Simulation summary

When Si on Hf's site next to interstitial O in HfZrO4 (space group Pc) (polar orthorhombic phase, Hf and Zr in alternate (001) planes, charge -1, spin 1/2, about C1 symmetry, nucleus: Zr with 8 O at 2.13 to 2.45 Å, 2.29 Å from the atom with the most spin) is calculated with HSE06 (remark: this charge is never the stable one; the isotropic part is numerically unsure by about 3 MHz; the isotropic part lacks core polarization), the ⁹¹Zr principal hyperfine coupling constant of smallest magnitude is 9.34 MHz, the intermediate-magnitude principal value of the ⁹¹Zr hyperfine tensor is 9.97 MHz and the zirconium-91 principal hyperfine coupling (largest in magnitude) is 11.9 MHz.